| crystal | symmetry | functional | formation energy [eV/atom] |
|---|---|---|---|
| ordered Ta0.5Nb0.5 | Cmme, orthorhombic | AM05 | 0.0 |